[DFT (r2SCAN)] the (112)[1-10] symmetric tilt grain boundary in C11b WSi2, pulled along its normal at 0 K with the lateral lattice held, 42-site bicrystal 4.5 Å across at its narrowest with boundaries 14 Å apart, 450 eV cutoff, strain counted from the clean bicrystal's length: distance between the Si-W neighbours that the load stretches most (at 0% strain) = 2.76 Å, maximum void radius under 0% tensile strain, atomic radii not subtracted = 2.3 Å